DFT results

| crystal | symmetry | case | functional | remark | result |
|---|---|---|---|---|---|
| aqueous Si(SiH3)3–Cl + F⁻ reaction (Si–Cl scission, cluster model of Si after halogen etching) | - | 1 further explicit water, etchant at 1 mol/L, associative path | LC-ωPBE-D3(BJ)/SMD//B3LYP-D4 | this method missed its lab check; no saddle was found, so a constrained structure stands in for it; with so few waters the separated reactants lie too high, so the etchant seems too reactive | Gibbs energy of the first transition state relative to the separated reactants (Si-F forms, 25 °C) 27.9 kJ/mol; Gibbs energy of the second transition state relative to the separated reactants (Si-Cl breaks, 25 °C) -51.5 kJ/mol |
| polar orthorhombic Hf0.5Zr0.5O2(111) thin film (space group Pca2_1) with rhodium (111) top and bottom electrodes shorted together | - | 6 cation planes thick, ordered alloy, fcc Rh strained to fit the film, abrupt single-domain model, polarization counted from cubic fluorite, with 1/2 O removed and 1/2 F added for each outermost cation at its top interface, polarized toward the top interface | LDA on r²SCAN+rVV10 geometries | the same calculation in HSE06 missed its lab check | electron barrier (interface that the polarization points away from) 1.71 eV; electron barrier (interface that the polarization points toward) 1.66 eV; hole barrier (interface that the polarization points away from) 2.24 eV; hole barrier (interface that the polarization points toward) 2.28 eV |
| amorphous In-Ga-O with In:Ga = 1:1 | - | In atom (bonded to 6 O; 3.57 Å from the defect) at an O vacancy (charge 0; the missing O was bonded to 3 In and 1 Ga; nearest metals Ga at 1.5 Å, In at 2.0 Å, In at 2.4 Å, In at 2.5 Å and Ga at 3.5 Å) | DFT (r2SCAN) | not checked against measurements; a learned potential made the glass; with the core hole its sign may differ | initial-state In 1s binding-energy shift (relative to its element's mean in the defect-free film) -0.49 eV; initial-state In 1s binding-energy shift (relative to the same atom without the defect) -0.26 eV |
| an O vacancy near the interface of amorphous Al2O3 on amorphous SiO2 | - | 0.5 Å into the amorphous SiO2 from interface 1 | hybrid DFT (HSE06) | one site in one model; a metastable level; includes a wider rearrangement of the stack; this method missed its lab check | transition level above valence band of amorphous Al2O3 (+2/+1) 3.52 eV |
| tetragonal SrTiO3 | #140 | Ni at the Ti position (Ni_Ti), charge -2, spin 1, about C4h symmetry, nucleus: Ti with 6 O at 1.82 to 2.05 Å, 3.85 Å from the atom with the most spin, mean of 6 alike | DD-PBE0 on HSE06 geometries | hardly checked against measurements for such a metal; some of the distortion may be the host's own | isotropic ⁴⁷Ti hyperfine coupling a -2.42 MHz; axial ⁴⁷Ti hyperfine coupling b (A∥ = a + 2b) -0.35 MHz |
| a-Al2O3 with 7.2 F/nm² | - | ligand transfer F* + Zn(C2H5)2 → C2H5* + ZnF(C2H5), which hands C2H5 to a top Al atom (originally bonded to 2 O and 2 F), 1.11 nm² cell | rev-vdW-DF2//r²SCAN+rVV10 | r2SCAN+rVV10 missed its lab check on barriers; a more strongly bound state lies off this path; one patch of a glass that a learned potential made; the surface is metastable, as it has a lower form | overall barrier (largest rise from any state to a later one, desorption included) 1.18 eV |
| amorphous In-Ga oxide (In:Ga = 1:2) | - | Ga atom (neighbours O at 1.79, 1.82 and 1.91 Å; nearest metal Ga at 2.91 Å; 1.79 Å from the defect) with the most spin in its sphere at an O vacancy (charge +1; the missing O was bonded to 3 Ga; nearest metals Ga at 1.6 Å, Ga at 1.8 Å, Ga at 2.1 Å, In at 3.1 Å and Ga at 3.6 Å) | LAK on r²SCAN geometries | a learned potential made the glass; it may ionize in a larger cell; this form is never the stable one in HSE06 | net s spin on the atom (in its PAW sphere) 0.041 electrons; net p spin on the atom (in its PAW sphere) 0.053 electrons; net d spin on the atom (in its PAW sphere) 0.018 electrons |
| amorphous In-Zn-O with In:Zn = 1:5 | - | O atom (bonded to 2 In and 3 Zn at 2.05 to 2.44 Å), defect-free, quenched sample 5 | HSE06 on r²SCAN geometries | such values missed their lab check; a learned potential made the glass | quadrupole coupling C_Q of ¹⁷O -1.42 MHz |
| InGaZnO4 (R3m) with B on 11.1% of the Zn sites (1.4×10²¹ cm⁻³) | - | crystal with Ga and Zn in separate layers, periodic array of neutral dopants, at the undoped r2SCAN lattice, site symmetry m, no spin-orbit coupling | LAK on r²SCAN geometries | not checked against measurements; another form is close in energy, and other methods may prefer it | Fermi level above the conduction band edge 1.293 eV |
| ZnO | - | complex formed by Mg at the Zn position and Si at the Zn position (Mg_Zn–Si_Zn), charge +2, Cs symmetry, local vibrational mode: the 6th highest of 9 found about its light atoms, mainly a stretch of O-Mg, in a phonon gap | DFT (r2SCAN) | further local modes may be missing | share of the mode's kinetic energy (on the defect's Mg) 0.30; share of the mode's kinetic energy (on an O 1.66 Å from the defect's Si, the highest in share of 3 such) 0.15; share of the mode's kinetic energy (on an O 1.66 Å from the defect's Si, the 2nd highest in share of 3 such) 0.14; share of the mode's kinetic energy (on an O 1.66 Å from the defect's Si, the 3rd highest in share of 3 such) 0.14; share of the mode's kinetic energy (on an O 1.67 Å from the defect's Si) 0.06; share of the mode's kinetic energy (on an O 1.96 Å from the defect's Mg) 0.04 |
| AuAl2 | #225 | S in an interstitial position (S_i), most stable site, S takes a site of Au and pushes that atom out, S next to 4 Al, host Au displaced off the lattice sites, S taken from S2 gas | r²SCAN+rVV10 on rescaled r²SCAN geometries | not checked against measurements; the lowest interstitial has a host atom off its site, which may take a high barrier to reach; in the undisturbed crystal it would dissolve less, bind to vacancies more strongly and perhaps move faster | solution energy (without zero-point energy) 0.89 eV; solution energy (with zero-point energy from r2SCAN) 0.90 eV |
| rutile TiO2 | #136 | Ru at the Ti position (Ru_Ti), charge 0, spin 1, about D2h symmetry, nucleus: Ti with 6 O at 1.91 to 1.99 Å, 3.59 Å from the atom with the most spin, mean of 4 alike | DD-PBE0 on HSE06 geometries | hardly checked against measurements for such a metal | isotropic ⁴⁷Ti hyperfine coupling a -0.40 MHz; axial ⁴⁷Ti hyperfine coupling b (A∥ = a + 2b) -0.28 MHz |